At the r2SCAN+rVV10 level, an ordinary Si-Si bond near the interface between SiO2 and Si(001) (model 3) (1.6 Å into the Si from interface 1, total charge 0, reaction: Si-Si + H2O → Si-OH + H-Si) (remark: one path at one site in one model; may include a change elsewhere in the stack; not checked against measurements) shows an activation energy of the forward reaction of 2.95 eV, an energy of the transition state relative to the final state of 3.21 eV and an energy of the final state relative to the initial state of -0.26 eV.
According to HSE06, an N dangling bond (backed by three Ga) near the interface of Al2O3 on Al0.25Ga0.75N(0001) (1.0 Å into the Al0.25Ga0.75N from interface 2, the N face, (000-1), of Al0.25Ga0.75N against Al2O3, total charge +1, reaction: among the atoms of N-H + H on an anion, a step that breaks N-H and O-H and forms N-H and O-H) (remark: one path at one site in one model; a more direct path may be much lower; a higher saddle may be missing; more than one step, with one saddle converged; not checked against measurements) has an activation energy of the forward reaction of 2.23 eV and an energy of the transition state relative to the final state of 2.23 eV.
According to HISS, oxygen vacancy near the a-SiO2/a-InGaZnO4 interface (model 2) (0.4 Å into the amorphous SiO2 from interface 1, total charge +1, reaction: H in the O vacancy → the vacancy + H on a nearby anion) (remark: one path at one site in one model; an end point may not be fully relaxed; may include a change elsewhere in the stack; more than one step, with one saddle converged; not checked against measurements) has an activation energy of the forward reaction of 2.71 eV.
According to RPBE, a regular Ga-O bond near the interface of amorphous SiO2 on β-Ga2O3(-201) (0.0 Å into the β-Ga2O3 from interface 1, total charge 0, reaction: Ga-O + H2 → Ga-H + H-O) (remark: one path at one site in one model; the bonds that change differ from those named; not checked against measurements) has an activation energy of the forward reaction of 0.06 eV, an energy of the transition state relative to the final state of 1.00 eV and an energy of the final state relative to the initial state of -0.93 eV.
According to HSE06, a Si dangling bond bonded to two Si atoms and one O atom near the SiO2/strained Si0.75Ge0.25(001) interface, Si0.75Ge0.25 at the in-plane lattice constant of Si (0.7 Å into the Si0.75Ge0.25 from interface 2, total charge 0, reaction: Si-H + HF → Si-F + H2) (remark: one path at one site in one model; an end point may not be fully relaxed; not checked against measurements) has an activation energy of the forward reaction of 1.34 eV.
According to r²SCAN, normal O site near the interface of an amorphous Al2O3 film on amorphous InGaZnO4 (3.1 Å into the amorphous Al2O3 from interface 2, total charge +1, reaction: O-H → H on another O, sought towards the channel's middle) (remark: one path at one site in one model; may include a change elsewhere in the stack; an end point may not be fully relaxed; not checked against measurements) has an activation energy of the forward reaction of 0.09 eV.
At the r²SCAN level, an N vacancy near the interface of Si3N4 on the polar faces of GaN (6.0 Å into the GaN from interface 2, the N face, (000-1), of GaN against Si3N4, total charge +2, reaction: H in the N vacancy → the vacancy + H on a nearby anion) (remark: one path at one site in one model; not checked against measurements) shows an activation energy of the forward reaction of 2.19 eV.
According to HSE06, near-interfacial V_O in an amorphous HfO2/InGaZn4O7 bilayer, both layers amorphous (1.0 Å into the amorphous HfO2 from interface 1, total charge +1, reaction: H in the O vacancy → the vacancy + H on a nearby anion) (remark: one path at one site in one model; not checked against measurements) has an activation energy of the forward reaction of 1.28 eV, an energy of the transition state relative to the final state of 0.08 eV and an energy of the final state relative to the initial state of 1.20 eV.
According to r2SCAN+rVV10, a Si dangling bond (backed by two Si and one O) near the interface of La-doped HfO2/SiO2 on Si(001) (0.4 Å into the Si from interface 4, the lower (001) face of Si against SiO2, total charge 0, reaction: Si• + H2 → Si-H + H) (remark: one path at one site in one model; the released atom ends up bonded, not free; the same calculation in HSE06 missed its lab check) has an activation energy of the forward reaction of 1.03 eV, an energy of the transition state relative to the final state of 1.54 eV and an energy of the final state relative to the initial state of -0.51 eV.
At the RPBE level, a Si dangling bond (backed by one Ge, one O and one Si) near the interface of HfO2/SiO2 on Si0.75Ge0.25(001) strained to Si (0.6 Å into the Si0.75Ge0.25 from interface 1, the upper (001) face of Si0.75Ge0.25 against SiO2, total charge 0, reaction: Si-H + NH3 → Si-NH2 + H2) (remark: one path at one site in one model; an end point may not be fully relaxed; not checked against measurements) shows an activation energy of the forward reaction of 3.75 eV.
At the HSE06 level, missing N atom near the interface of a SiO2 film on GaN(1-100) (1.7 Å into the GaN from interface 1, total charge +2, reaction: H in the N vacancy → the vacancy + H on a nearby anion) (remark: one path at one site in one model; not checked against measurements) shows an activation energy of the forward reaction of 1.71 eV, an energy of the transition state relative to the final state of 1.71 eV and an energy of the final state relative to the initial state of -0.01 eV.
At the HISS level, near-interfacial V_O in an amorphous Al2O3/InGa3Zn2O8 bilayer, both layers amorphous (1.2 Å into the amorphous Al2O3 from interface 1, total charge 0, reaction: the O vacancy + H2 → 2 H on its cations) (remark: one path at one site in one model; not checked against measurements) shows an activation energy of the forward reaction of 0.53 eV.